First-principles data

## the gas-phase dissociative electron attachment e⁻ + BrNO → NBr⁻ (as loosely held pieces) + O
ωB97M-V//ωB97X-D3(BJ) results
remark: not checked against measurements
thermochemical threshold energy at 0 K: 4.19 eV

## amorphous Al₂O₃ with a surface F coverage of 7.2 nm⁻², etch step *AlF + HCl(g) → *AlF-Cl + H (on 1 O) (HCl splitting its H-Cl bond), at a site with one Al that starts bonded to F at 1.78, O at 1.80, O at 1.88, O at 1.88 and O at 1.88 Å, 1.11 nm² cell
transition-state theory on HSE06-D3(BJ)//r²SCAN+rVV10 results
remark: not checked against measurements; a lower path may exist; a surface atom is also pulled from its site; one patch of a glass that a learned potential made; one site of one small amorphous model; the surface is metastable, as it has a lower form
log10 of the rate of crossing the barrier in s⁻¹ (from the gas at 1 Torr, per free site, 250 °C): 4.8
log10 of the rate of crossing the barrier in s⁻¹ (from the gas at 1 Torr, per free site, 600 °C): 4.1
log10 of the rate constant of crossing the barrier in s⁻¹ (from the adsorbed state, 25 °C): 6.1
log10 of the rate constant of crossing the barrier in s⁻¹ (from the adsorbed state, 250 °C): 9.1
log10 of the rate constant of crossing the barrier in s⁻¹ (from the adsorbed state, 600 °C): 10.6

## copper dialuminide (space group I4/mcm, #140), Si(Cu), rich limits set by the pure elements or spontaneous vacancies, ignoring other compounds
PBEsol on r²SCAN geometries results
remark: not checked against measurements
solution energy (Cu-rich, Si from bulk Si): 0.70 eV
solution energy (Al-rich, Si from bulk Si): 0.18 eV

## gaseous Co(CO)3(NO), 10 Pa in 100 Pa of N2
unimolecular rate theory on ωB97M(2)//PBE0-D3(BJ) results
remark: the same calculation in ωB97M-V missed its lab check on main-group rates; far from the other functionals
log10 of an upper bound on the total one-step unimolecular decomposition rate in s⁻¹ (100 °C): -18.7
log10 of an upper bound on the total one-step unimolecular decomposition rate in s⁻¹ (200 °C): -10.8
log10 of an upper bound on the total one-step unimolecular decomposition rate in s⁻¹ (300 °C): -5.6
log10 of an upper bound on the total one-step unimolecular decomposition rate in s⁻¹ (400 °C): -2.1
temperature at which an upper bound on the total one-step unimolecular decomposition rate reaches 0.01 s⁻¹: 405 °C

## polar orthorhombic (Pca21) Hf0.5Zr0.5O2 with Nd on 12.5% of the cation sites and compensating vacancies on 3.12% of the O sites, stress-free, one quasi-random Hf14Zr14Nd4O62 cell
r²SCAN results
remark: not checked against measurements
mean optical permittivity: 4.75

## decomposition of adsorbed Zn(C₂H₅)₂ to adsorbed Zn(C₂H₅) and adsorbed C₂H₅ on Rh(111) with 6.0 preadsorbed Cl atoms per nm², 1.01 nm² cell
harmonic transition-state theory on rev-vdW-DF2 results
remark: this method missed its lab check on clean surfaces' barriers; may be too fast, as any rise to the separated fragments isn't counted
log10 of the forward rate constant in s⁻¹ (200 °C): 12.4
log10 of the forward rate constant in s⁻¹ (300 °C): 12.5
log10 of the forward rate constant in s⁻¹ (400 °C): 12.6

## hydroxylated monoclinic HfO2(-111), with 2.3 terminal OH and 2.3 bridging OH per nm², Br atom (in Br2HHfO; bonded to Hf, and to Hf of the surface; one of 2 alike) of the adsorbed product of the step O-HfBr3* + H2O → O-HfBr2(OH)* + HBr (earlier: HfBr4 binds at O-H and loses Br as HBr), coverage 0.76 per nm²
r²SCAN ΔSCF on r²SCAN+rVV10 geometries results
remark: its lab check passed, but had no case like this; the product may have lower forms
core-level Br 3d5/2 binding energy (from the vacuum level of the adsorbate-free surface, calibrated to one measured line): 73.91 eV

## bixbyite indium oxide (space group Ia3̄, #206), Hᵢ-Oᵢ associate, charge -1, C3 symmetry, atom: the defect's O, with 1 H, 3 In and 3 O as neighbours
r²SCAN results
single-atom (Einstein) wavenumber (stiffest axis, with all other atoms held): 915 cm-1
single-atom (Einstein) wavenumber (middle axis, with all other atoms held): 543 cm-1
single-atom (Einstein) wavenumber (softest axis, with all other atoms held): 542 cm-1

## a vacancy of Hf in free-standing monolayer 1T-HfS2
rev-vdW-DF2 results
most stable charge with Fermi level in mid gap: 0.00 e

## gas-phase reaction InH2Me → InH + CH4
CCSD(T)//PBE0-D3(BJ) results
remark: not checked against measurements
activation enthalpy at 298 K (one step): 226.2 kJ/mol

## copper (space group Fm3̄m, #225), step running along the [011] direction on the (100) facet, unreconstructed, one layer high
r²SCAN+rVV10 on rescaled PBEsol geometries results
remark: not checked against measurements; fitted to a few narrow terraces
step-step repulsion coefficient A (in an energy per length of A/w² for terraces of width w): 148 meV Å

## gas-phase dissociative ionization e⁻ + SnH2(thf) → SnH2 + THF⁺ + 2 e⁻, thf: tetrahydrofuran
ωB97M-V//ωB97X-D3(BJ) results
remark: not checked against measurements
thermochemical threshold energy at 0 K: 9.93 eV

## LuGe₂ (space group Cmcm, #63)
RPBE results
remark: not checked against measurements
ballistic conductance per area (across the (111) plane): 0.616 ×10¹⁵ S/m²
ballistic conductance per area (mean over all planes): 0.571 ×10¹⁵ S/m²

## HZO (space group Pc, #7), Hᵢ-Hᵢ associate, an ordered alloy, in its lowest form at each charge
HSE results
remark: not checked against measurements
lowest principal value of the elastic dipole (positive if it expands the crystal) (charge 0): 5.8 eV
middle principal value of the elastic dipole (positive if it expands the crystal) (charge 0): 6.4 eV
highest principal value of the elastic dipole (positive if it expands the crystal) (charge 0): 8.8 eV

## decomposition of adsorbed Si(CH₃)₃ to adsorbed Si(CH₃)₂ and adsorbed CH₃ on the Ru(0001) surface
rev-vdW-DF2 results
remark: not checked against measurements
reaction energy (each species adsorbed separately): -0.53 eV

## a-Ga₂O₃, O atom (bonded to 3 Ga; 2.69 Å from the defect) at interstitial H (charge -1; as H on metal; nearest metals Ga at 1.5 Å, Ga at 2.9 Å, Ga at 2.9 Å, Ga at 3.0 Å and Ga at 3.3 Å)
LAK on r²SCAN geometries results
remark: such values missed their lab check; a learned potential made the glass; usually not the lowest form at this charge
quadrupole coupling C_Q of ¹⁷O: 6.00 MHz

## gaseous CF3NF2, name: pentafluoromethylamine
r²SCAN-D4//ωB97X-D3(BJ) results
adiabatic ionization energy: 10.92 eV

## ScCl₃* + AlCl₂* → AlCl₃* + ScCl₂* step on the (111) surface of Al₃Sc with mixed Al/Sc termination
optB88-vdW//rev-vdW-DF2 results
remark: this method puts whole depositions too far uphill
reaction energy (each species adsorbed separately): 0.90 eV

## clean germanium (001) surface with a 2×1 reconstruction, reaction B (second layer) + Ge (top layer) → B (top layer) + Ge (second layer) (direct exchange between the top two layers; the two bonded atoms swap places directly, with no adatom or vacancy to help), 2.56 nm² cell
HSE06-D3(BJ)//r²SCAN+rVV10 results
remark: not checked against measurements; a bare dimer is flat rather than buckled in some state
activation barrier: 2.23 eV
reverse barrier: 1.96 eV

## gaseous Sn(CH2Ph)Cl3, name: (benzyl)trichlorotin
ωB97X-D3(BJ) results
zero-point energy: 3.362 eV

## indium phosphide (space group F4̄3m, #216), in biaxial tension in (100), equal strains in the plane, free along its normal
r²SCAN results
biaxial modulus (at small strain): 93.0 GPa

## elementary step HCO* + * → CH* + O* on Mo(321)
optB88-vdW//rev-vdW-DF2 results
remark: not checked against measurements
reaction energy (each species adsorbed separately): -1.57 eV

## aqueous equilibrium [Ru(H2O)6]³⁺ + C6H5O7³⁻ ⇌ [Ru(C6H5O7)(H2O)3] + 3 H2O, ligand, in any protonation state: citrate
r²SCAN-D4/SMD//B3LYP-D4 with no outer waters results
remark: the same calculation in ωB97M-V/SMD missed its lab check; the method's mean absolute error on like measurements is 8.8 log units
log10 of the binding constant at 25 °C: 45.3

## Cu2O (space group Pn-3m), vacancy of O, charge 0
r²SCAN results
remark: such values missed their lab check, which had only other elements
initial-state Cu 2p binding-energy shift from the perfect crystal (mean over 4 atoms 1.5 Å from the defect's centre): -0.08 eV
initial-state Cu 2p binding-energy shift from the perfect crystal (mean over 8 atoms 3.5 Å from the defect's centre): 0.08 eV

## generalized stacking fault at half of the 1/6[112̄] displacement on (111) in a random fcc Ag₀.₇₅Cu₀.₂₅ alloy, without segregation
r²SCAN results
remark: rough
expansion normal to the fault: 0.07 Å

## amorphous In-Ga-Zn oxide (In:Ga:Zn = 2:2:1), O atom (bonded to 3 In and 1 Ga at 1.94 to 2.29 Å), defect-free, quenched sample 3
HSE06 on r²SCAN geometries results
remark: such values missed their lab check; a learned potential made the glass; the sign means little, as η is near 1
quadrupole coupling C_Q of ¹⁷O: 1.89 MHz

## InMe3 adsorbed on β-Si3N4(0001) with 6.0 NH2 and 6.0 NH per nm², coverage 0.67 per nm², intact
r²SCAN+rVV10 results
remark: not checked against measurements
adsorption energy (negative if bound): -1.08 eV

## gold (space group Fm3̄m, #225), Pd_Au at the (111) intrinsic stacking fault
PBEsol on rescaled r²SCAN geometries (VASP) results
remark: not checked against measurements
segregation energy (on the site nearest the fault plane, negative if bound): 0.066 eV
segregation energy (on the lowest site near the fault, negative if bound): 0.009 eV

## cod adlayer on Ir(111), 1.61 nm² cell, cod: 1,5-cyclooctadiene
RPBE//rev-vdW-DF2 results
remark: not checked against measurements; a forced packing, past saturation
mean adsorption energy per adsorbate (negative if bound) (3.7 per nm²): 0.94 eV
mean adsorption energy per adsorbate (negative if bound) (4.3 per nm²): 2.01 eV
mean adsorption energy per adsorbate (negative if bound) (5.0 per nm²): 3.88 eV

## alpha-quartz SiO2 (space group P3221), interstitial H, charge 0, spin 1/2, about C2 symmetry, nucleus: Si with 4 O at 1.61 to 1.62 Å, 2.47 Å from the atom with the most spin, mean of 2 alike
r²SCAN on HSE06 geometries results
remark: this charge is never the stable one
net spin on the atom (in its Voronoi cell): -0.001 electrons

## one F atom replacing one O atom in amorphous In-Ga-Zn oxide (In:Ga:Zn atomic ratio 1:3:2), Fermi level at the conduction band minimum, against ½F2 and ½O2
HSE06 (relaxed in HSE06) results
remark: a learned potential made the glass; not checked against measurements
standard deviation over sites of the formation energy (charge +1): 0.46 eV

## OH-covered Si-terminated CoSi₂(111), 1.12 nm² cell
rev-vdW-DF2 results
remark: not checked against measurements; the surface itself rearranges
mean formation energy per adsorbate (13.5 per nm², against H2O(g) and H2(g)): -1.07 eV